Simulation summary

Calculations on neutral V(Zr) in ordered Hf0.5Zr0.5 [P-6m2, no. 187] (36-atom cell) with DFT (PBE) yield an average nearest-neighbor outward relaxation at the defect site of -0.020 Å and a maximum atomic displacement in the host lattice of 0.042 Å. With PW91, we obtain for C2Ge2PbSi3 [Pm, no. 6] a density of states N(E) averaged over approximately E_F ± 0.4 eV of 0.222 states/eV per atom. Calculations on ordered Al0.75Ga0.25As [P-43m, no. 215] with DFT (PBE) yield a formation enthalpy of -0.45 eV per atom. With DFT (PBEsol), we obtain for neutral V(Te) in sphalerite zinc telluride (32-atom cell, Te-rich) a ΔE_f of 3.11 eV. Calculations on Ti2CoCu [P21/m] with DFT-LDA yield a density of states N(E) averaged over approximately E_F ± 0.2 eV of 1.008 states/eV per atom, a VRH shear modulus G of 56.08 GPa and a Young's modulus (Voigt–Reuss–Hill average) of 149.8 GPa. With HSEsol, we obtain for neutral Sb(Se) (site 2 of 2) in a sheet of BiSb3Se2Te4 (20-atom cell) a computed largest E_g near the Fermi energy of 0.845 eV and a computed HOMO-LUMO gap of 0.000 eV. With DFT (PBEsol), we obtain for ordered Mg0.2Cd0.2Zn0.6O [Cm, no. 8] an orientationally averaged effective hole mass (harmonic average) of 0.554 m0 and a mixing energy relative to Mg2Zn3O5 and Cd2Zn3O5 in the Cm structure of 2.083 meV per atom. Calculations on PbHgSe2 [R3m] with DFT-LDA yield a lowest ω_opt(Γ) (< 0 if imaginary) of 17.37 cm⁻¹. With DFT (PBE), we obtain for Zr(Ti) in CNTi2 [R-3m, no. 166] (12.5% Zr) a unit cell dimension a of 3.070 Å, a cell length c of 15.07 Å, a mean dopant–neighbour distance over the 6 closest atoms of 2.223 Å and a relative change in volume per atom of 3.822 %. Calculations on neutral Ge(Si) (site 1 of 2) in GeN4SiSn [Pm, no. 6] (28-atom cell) with r2SCAN meta-GGA yield an average nearest-neighbor outward relaxation at the defect site of 0.081 Å and a maximum atomic displacement in the host lattice of 0.094 Å. Calculations on Sc2SeTe2 [P-6m2, no. 187] with PET-OMat-S (machine-learned potential) yield a VRH shear modulus G of 16.77 GPa, a Young's modulus (Voigt–Reuss–Hill average) of 45.21 GPa, an elastic stiffness coefficient c11 of 76.88 GPa, an elastic stiffness coefficient c12 of 59.38 GPa, an elastic stiffness coefficient c13 of 11.28 GPa and an elastic stiffness coefficient c33 of 128.7 GPa. With DFT (PBE), we obtain for a manganese phosphide(100) slab [Pnma, no. 62] (5.2 Å film) (remark: doubtful: it includes the strain energy of another functional's geometry) a surface energy σ of 2.59 J/m².